First-principles data

half-Heusler MgPtSb (F-43m); LDA; bulk modulus K: 109 GPa
cubic Ti4C3N (Pm-3m); PBEsol; volume per atom: 9.7 Å³/atom
B2 MgAg (Pm-3m), +4.5% biaxial strain in the (001) plane; PET-MAD-S 1.6 (machine-learned potential) (remark: without LO-TO splitting); highest optical phonon frequency at Γ: 192 1/cm
PbH2 (P42/mnm); r²SCAN; theoretical VBM–CBM gap: 0.00 eV
LiIrGa2 (Fm-3m), at 3 GPa; PBEsol; density of electronic states g(E) within roughly 0.2 eV on either side of the Fermi level: 0.372 states/eV per atom; ⟨vF⟩: 8.339 10⁵ m/s; isotropic shear modulus μ (Hill approximation): 45.38 GPa; Hill-averaged Young's modulus: 124.0 GPa; C11: 172.8 GPa; C12: 145.2 GPa
zinc oxide, -0.75% biaxial strain in the (0001) plane; PBEsol; strain perpendicular to the (0001) plane: 0.758 %
rock-salt NaCl (Fm-3m), at 2 GPa; PBEsol; bulk modulus K: 36 GPa; vs expt.: NaCl (NaCl structure, Fm-3m) at ambient pressure: bulk modulus = 24 GPa (298 K, adiabatic)
cubic LaIn3 (Pm-3m), +4.5% uniaxial strain along [110]; revPBE (remark: doubtful); ⟨vF⟩: 5.681 10⁵ m/s
AuCu3-type YIn3 (Pm-3m), on the lattice of YSn3; PBE; ⟨vF⟩: 6.824 10⁵ m/s
rock-salt lead(II) sulfide; PBEsol; lattice parameter along the a axis: 5.903 Å; mass density: 7.726 g/cc; mean NN distance: 2.951 Å; average distance between Pb and its 6 nearest neighbours: 2.951 Å; vs expt.: a = 5.936 Å (halite, 298 K), density = 7.5 g/cm³ (cubic)
tetragonal HfF2 (I4/mmm); PBEsol; ΔHf: -2.21 eV per atom
magnesium oxide, +1.6% uniaxial strain along [001]; PBEsol; hole conductivity effective mass (directional harmonic mean): 0.837 mₑ; E_strain: 1.685 meV atom⁻¹; stress along the uniaxial loading direction (positive for tension): 3.724 GPa
hexagonal NaMg5 (P-62m); PBEsol; volume per atom: 23.8 Å³/atom
hexagonal vanadium monoselenide (P63/mmc); HSE06 (remark: not the ground state); total magnetic moment per atom: 1.48 μB/atom
trigonal Sc2AlN3 (P3m1); PBEsol; average electron effective mass: 1.50 mₑ
trigonal AuAg2Sn (P3m1); SCAN (remark: doubtful: it includes the strain energy of another functional's geometry); ΔHf: 0.10 eV per atom